Computed values

a-InGaZnO$_{4}$ (cooling rate 270 K/ps), O atom (bonded to 1 In, 1 Ga and 1 Zn; 2.68 Å from the defect) at an O vacancy holding two H (charge 0; as two H on metals; the missing O was bonded to 2 Ga and 1 Zn; nearest metals Zn at 1.8 Å, Ga at 2.0 Å, Ga at 2.2 Å, In at 3.6 Å and Zn at 3.7 Å) by r2SCAN (remark: not checked against measurements; a learned potential made the glass; includes a lasting rearrangement of the glass; with the core hole its sign may differ) → initial-state O 1s binding-energy shift (relative to its element's mean in the defect-free film) -0.24 eV, initial-state O 1s binding-energy shift (relative to the same atom without the defect) -0.60 eV